Q: What does DFT-HSE06 give for the (110) facet of Zr4Co (No. 72) (10.9 Å thick)?
A: The theoretical band gap Eg is 0.0 eV.

Q: What does DFT-r2SCAN give for silver on the iridium site (site 1 of 3) in Ta3Ir5 (No. 65) (substitution level 1/20)?
A: The length of lattice vector a is 7.696 Å, the length of lattice vector b is 8.091 Å, the c lattice constant is 3.989 Å, the ⟨d⟩ from the doped site to its 12 NNs is 2.837 Å and the relative change in volume per atom is 0.543 %.

Q: What does r²SCAN+D3(BJ)+SOC give for a neutral gallium-site vacancy in LaScGa2 (No. 225) (32 atoms per supercell)?
A: The average DOS within approximately ±0.4 eV of the Fermi level is 0.591 states/eV per atom.

Task: estimate the DFT-r2SCAN result for Y2IrSi2 (No. 12).
Answer: formation energy from the elements -1.1 eV/atom